{"formula": "orthorhombic ordered Si0.5Ge0.5C7", "sg": "No. 44", "case": "(100) in-plane biaxial strain of -0.75%", "xc": "PBE", "strain energy E_s [meV/atom]": 2.172, "average in-plane normal stress (+ tensile, − compressive) [GPa]": -6.380}
{"formula": "defect chalcopyrite CdGa2Se4", "case": "(001)-plane biaxial strain: -3%, cell clamped out of plane", "xc": "LDA", "hole effective mass (harmonic mean over directions) [m_0]": 0.259}